Computed values

Formula & Space group & Method & Reciprocal of the direction-averaged inverse hole effective mass [m0] \\
\hline
lutetium tantalate (LuTaO$_{4}$) & P$\bar{4}$m2, tetragonal & revPBE & 1.449 \\